Computed values

4H-silicon carbide, missing silicon atom, 4H polytype, charge -2, spin 1, on the quasi-cubic site of Si, about Cs symmetry, nucleus: C with 4 Si at 1.88 to 1.89 Å, 3.13 Å from the atom with the most spin
functional: hybrid DFT (HSE06)
remark: not fully relaxed
principal ¹³C hyperfine value (smallest in size): -8.76 MHz
principal ¹³C hyperfine value (middle in size): -8.80 MHz
principal ¹³C hyperfine value (largest in size): -11.8 MHz
core-polarization part of the isotropic ¹³C hyperfine coupling: -3.12 MHz